Simulation summary

At the DD-PBE0 on HSE06 geometries level, Cd on Ge's site in diamond-cubic Ge [Fd-3m] (at the measured lattice, charge -1, spin 1/2, about Cs symmetry, nucleus: Ge with 4 Ge at 2.43 to 2.46 Å, 6.28 Å from the atom with the most spin) (remark: probably depends on the cell's size; sensitive to the k-mesh; the isotropic part lacks core polarization) shows a ⁷³Ge Fermi contact hyperfine interaction of -1.41 MHz and a ⁷³Ge anisotropic hf coupling A_aniso (A∥ = A_iso + 2A_aniso) of -0.90 MHz.